Calculated properties

## H-covered InP(001)-2×2, reaction GaCH3(g) + H* → GaH(CH3)* (insertion in a surface bond) at a surface P atom, one H on each dimer, 1.39 nm² cell
r2SCAN+rVV10 results
Ga-P internuclear distance across the new bond in the optimized product structure: 2.43 Å
Ga-H internuclear distance across the new bond in the optimized product structure: 1.55 Å